Cu3TiTe2S2 (Cmm2) by DFT (r2SCAN) => resistivity times mean free path along worst axis 106 ×10⁻¹⁶ Ω m²
Y₆In₅Sn (Immm, no. 71) by DFT (r2SCAN) => resistivity times mean free path along worst axis 24.1 ×10⁻¹⁶ Ω m²
Mg3Rh4Sb (R-3m) by DFT (r2SCAN) => resistivity times mean free path along worst axis 22.2 ×10⁻¹⁶ Ω m²
La₂Pd₂SiP (P6̄m2, no. 187) by DFT (r2SCAN) => resistivity times mean free path along worst axis 185 ×10⁻¹⁶ Ω m²
YUPt₆ (P4/mmm, no. 123) by DFT (r2SCAN) => resistivity times mean free path along worst axis 29.0 ×10⁻¹⁶ Ω m², spin polarisation of current -14 %
Mg₂AgZn (Pmmm, no. 47) by DFT (r2SCAN) => resistivity times mean free path along worst axis 10.5 ×10⁻¹⁶ Ω m²
Sc₄Ag₂ZnGa (R3̄m, no. 166) by DFT (r2SCAN) => resistivity times mean free path along worst axis 14.2 ×10⁻¹⁶ Ω m²
La₄PtCu₃ (Pmm2, no. 25) by DFT (r2SCAN) => resistivity times mean free path along worst axis 22.9 ×10⁻¹⁶ Ω m², spin polarisation of current -12 %
Zr2Mn (P-3m1) by DFT (r2SCAN) => resistivity times mean free path along worst axis 45.3 ×10⁻¹⁶ Ω m²
Fe₆GaGe (P4/mmm, no. 123) by DFT (r2SCAN) => resistivity times mean free path along worst axis 10.4 ×10⁻¹⁶ Ω m², spin polarisation of current 73 %
Y3Pd2Ge3 (Cmcm) by DFT (r2SCAN) => resistivity times mean free path along worst axis 73.1 ×10⁻¹⁶ Ω m²
NbFe₂Ni₈ (C2/m, no. 12) by DFT (r2SCAN) => resistivity times mean free path along worst axis 23.6 ×10⁻¹⁶ Ω m², spin polarisation of current 28 %
ZrFeC (P6̄2m, no. 189) by DFT (r2SCAN) => resistivity times mean free path along worst axis 58.2 ×10⁻¹⁶ Ω m²
Hf₂W₄Al₃C₃ (C2/c, no. 15) by DFT (r2SCAN) => resistivity times mean free path along worst axis 38.2 ×10⁻¹⁶ Ω m²
ScGa2 (I41/amd) by DFT (r2SCAN) => resistivity times mean free path along worst axis 27.8 ×10⁻¹⁶ Ω m²
Ba14Rh3Ag6 (P3m1) by DFT (r2SCAN) => resistivity times mean free path along worst axis 80.7 ×10⁻¹⁶ Ω m²
Ba₈PdAgAu₂ (P2/m, no. 10) by DFT (r2SCAN) => resistivity times mean free path along worst axis 54.5 ×10⁻¹⁶ Ω m²
TbCo₁₂B₆ (R3̄m, no. 166) by DFT (r2SCAN) => resistivity times mean free path along worst axis 17.4 ×10⁻¹⁶ Ω m², spin polarisation of current 54 %
Y8PtAs3Te4 (R-3m) by r²SCAN+rVV10 => resistivity times mean free path along worst axis 44.2 ×10⁻¹⁶ Ω m², spin polarisation of current -14 %
La2Co3 (Immm) by DFT (r2SCAN) => resistivity times mean free path along worst axis 33.5 ×10⁻¹⁶ Ω m²
GaNb2Te4 (C2/m) by r²SCAN+rVV10 => resistivity times mean free path along worst axis 84.5 ×10⁻¹⁶ Ω m²
Sr₃Zn₄Sn₄ (Immm, no. 71) by DFT (r2SCAN) => resistivity times mean free path along worst axis 235 ×10⁻¹⁶ Ω m²
Sc3Ag2Zn4 (C2/m) by DFT (r2SCAN) => resistivity times mean free path along worst axis 19.3 ×10⁻¹⁶ Ω m²
Mo₂SbS₂ (P2₁/m, no. 11) by DFT (r2SCAN) => resistivity times mean free path along worst axis 88.7 ×10⁻¹⁶ Ω m²
Y2RhAl3 (R-3m) by DFT (r2SCAN) => resistivity times mean free path along worst axis 17.2 ×10⁻¹⁶ Ω m²
HfIrGe (Pnma, no. 62) by DFT (r2SCAN) => resistivity times mean free path along worst axis 24.8 ×10⁻¹⁶ Ω m²
Zr₆PtIn₂ (P6̄2m, no. 189) by DFT (r2SCAN) => resistivity times mean free path along worst axis 34.5 ×10⁻¹⁶ Ω m²
BaNi₆P₂ (P4/mmm, no. 123) by DFT (r2SCAN) => resistivity times mean free path along worst axis 42.4 ×10⁻¹⁶ Ω m², spin polarisation of current 54 %
La₂NiCu₃Ge₄ (P4̄m2, no. 115) by DFT (r2SCAN) => resistivity times mean free path along worst axis 22.9 ×10⁻¹⁶ Ω m²
NiPdO (P4/mmm, no. 123) by DFT (r2SCAN) => resistivity times mean free path along worst axis 21.6 ×10⁻¹⁶ Ω m²
Mg3Pd2Ga7 (C2/c) by DFT (r2SCAN) => resistivity times mean free path along worst axis 32.4 ×10⁻¹⁶ Ω m²
FePdSi (P4/nmm, no. 129) by DFT (r2SCAN) => resistivity times mean free path along worst axis 46.5 ×10⁻¹⁶ Ω m², spin polarisation of current 40 %